First-principles data

LAK on r2SCAN geometries run on amorphous phase of InGaZnO4 (3 K/ps quench), In atom (bonded to 5 O and 1 H; to 5 O without the defect; 1.86 Å from the defect) at interstitial H (charge -1; as H on metal; nearest metals Zn at 1.8 Å, In at 1.9 Å, Zn at 2.5 Å, In at 3.4 Å and Zn at 3.5 Å) (remark: such values missed their lab check, which had only other elements; a learned potential made the glass; usually not the lowest form at this charge; includes a lasting rearrangement of the glass; the sign means little, as η is near 1) finished: ¹¹⁵In C_Q = -141 MHz